Computed values

* Aurivillius-phase Bi₂O₉SrTa₂ (space group Cmc2₁), B on the Sr site, μ_i = μ_i(pure element) for every species: HSE06 (remark: not checked against measurements) defect formation energy at mid-gap 2.41 eV, thermodynamically stable charge state at E_F = E_VBM + E_g/2 1 e, formation energy in the +1 charge state with the Fermi level at the valence band maximum 0.53 eV